First-principles data

With r2SCAN+rVV10//rev-vdW-DF2, we obtain for the reaction cyclo[CH2CH2CH2CHCH2CH2CHCH]* → cod* + H* on Ir(100) (cod: 1,5-cyclooctadiene) (remark: not checked against measurements) a reaction energy for separately adsorbed reactants and products of -0.64 eV.
Calculations on a Si dangling bond (backed by three O) near the interface of SiO2 on Si0.75Ge0.25(110) strained to Si (4.3 Å into the amorphous SiO2 from interface 2, total charge 0, reaction: Si-H → bare Si + H on a nearby anion) with RPBE + transition-state theory with a kT/h prefactor (remark: one path at one site in one model; the products have a lower arrangement; the same calculation in HSE06 missed its lab check) yield a log10(k_rev/s⁻¹) with zero-point energy correction at 125 °C of 5.7 and a log10(k_rev/s⁻¹) with zero-point energy correction at 400 °C of 8.9.
Calculations on an O atom (bonded to 3 In and 1 Zn at 1.95 to 2.23 Å) in a-In-Zn-O (cation ratio In:Zn = 5:1) (pristine structure from quench run 4) with r2SCAN (remark: such values missed their lab check; a learned potential made the glass) yield a C_Q(¹⁷O) of 2.71 MHz and a η (EFG) of 0.28.
Calculations on adsorbed atomic B on the (100) surface of Cu (space group Fm-3m) (unreconstructed, with the step along [011], on the vicinal (9 -1 1) surface with terraces 11.4 Å wide, one B per 7.6 Å of step, with B at the step, bonded to 2 Cu of the step's foot, 2 Cu of the terrace and 1 Cu of the step's edge) with PBEsol (remark: not checked against measurements) yield a relative energy ΔE with respect to the most favorable terrace site of -0.04 eV.
With r2SCAN, we obtain for interstitial Ag in HfZrO4 (space group Cmmm) (remark: this charge state isn't settled) a nearest-neighbour Ag–O distance, charge state -4 of 2.22 Å and a nearest-neighbour Ag–O distance, charge state -5 of 2.23 Å.
With HSE06 (relaxed in HSE06), we obtain for an O2 molecule at an interstitial site in amorphous InGaZnO with an In:Ga:Zn ratio of 2:1:1 (remark: a learned potential made the glass; not checked against measurements, and a related check on crystals missed) a site-to-site spread (1σ) in the 0/-1 transition level for sites next to voids of 0.30 eV.
With PBEsol, we obtain for the band of the rock of CH3 bonded to Si (mixed with the antisymmetric Si-C stretch of CH3 bonded to Si; motion of the slab's own bonds; the 3rd highest in wavenumber of 3 such; 2 modes per cell) at the reacting site before the step O-SiMe3* + ZrCp(NMe2)3 → O-Zr(C5H5)(NMe2)2* + SiMe3(NMe2) (earlier: SiMe3(NMe2) binds at O-H and loses NMe2 as HNMe2) on Q³ α-cristobalite SiO2(101) surface (4.9 SiOH nm⁻²) (cell covering 1.6 square nanometres) (remark: such values missed their lab check in r2SCAN+rVV10; less sure, as it couples to atoms that were held) a harmonic band position averaged over modes with intensities as weights of 641 1/cm.
Calculations on a Ga atom (bonded to 5 O; to 4 O without the defect; 2.44 Å from the defect) at interstitial H (charge -1; as a hydroxyl; nearest metals Ga at 2.4 Å, Zn at 2.6 Å, In at 2.8 Å, Ga at 3.0 Å and Ga at 3.1 Å) in amorphous mixed oxide of indium, gallium and zinc in the atomic proportions 2:3:1 with r2SCAN (remark: such values missed their lab check; a learned potential made the glass; metals trap two of the electrons, and in HSE06 such forms are almost never as stable as charge +1; includes a lasting rearrangement of the glass; the sign means little, as η is near 1) yield a ⁷¹Ga QCC (C_Q) of 26.1 MHz and a η (EFG) of 0.92.
With PBEsol on r2SCAN geometries, we obtain for dissolved Zn in TiSi2 (space group Cmcm) (rich limits set by the pure elements or spontaneous vacancies, ignoring other compounds) (remark: the same calculation in r2SCAN missed its lab check) an activation energy for Si-vacancy-mediated diffusion at equilibrium under Ti-rich conditions, referenced to the most stable site of 0.95 eV and an equilibrium activation energy for diffusion by the Si vacancy mechanism, relative to its most stable site (Si-rich limit) of 1.96 eV.
With PBEsol, we obtain for SiC (space group F-43m) (in compression along [111], other stresses relaxed) a compressive Cauchy stress at a compressive strain of 0.8% of 4.31 GPa, a compressive Cauchy stress at a compressive strain of 2% of 11.0 GPa, a compressive Cauchy stress at a compressive strain of 4% of 22.7 GPa, a compressive Cauchy stress at a compressive strain of 6% of 34.8 GPa, a compressive Cauchy stress at a compressive strain of 8% of 47.3 GPa and a compressive Cauchy stress at a compressive strain of 10% of 59.9 GPa.
With r2SCAN ΔSCF, we obtain for a Zn atom (neighbours O at 1.85, 1.86, 2.13 and 2.15 Å; nearest metal Zn at 2.77 Å; 2.11 Å from the defect) at an O vacancy (charge +2; the missing O was bonded to 1 In and 2 Zn; nearest metals Zn at 2.0 Å, Zn at 2.1 Å, In at 2.2 Å, Zn at 3.4 Å and Zn at 3.6 Å) in a-In-Zn-O (cation ratio In:Zn = 1:1) (remark: not checked against measurements; a learned potential made the glass; without the cell's charged background, about 0.2 eV higher per unit of positive charge) a XPS chemical shift ΔE_b of the Zn 2p level relative to its mean in the defect-free film of 0.26 eV.
With optB88-vdW//rev-vdW-DF2, we obtain for the dissociation of adsorbed CH3CH2OH into adsorbed CH3CHOH and H on CH2CHCH2-precovered Mo(110) (2.7 CH2CHCH2 per nm²) (1.12 nm² of surface per periodic cell) (remark: the same calculation in rev-vdW-DF2 missed its lab check on clean surfaces' barriers; any barrier to entering the layer is left out) a transition-state energy relative to the gas-phase reactant of 0.00 eV.